First-principles data

compound & space group & method & mean distance from the As site to its first shell of neighbours [Å] \\
\hline
AgAs$_3$O$_6$ & P2/m, monoclinic & PBEsol & 2.272 \\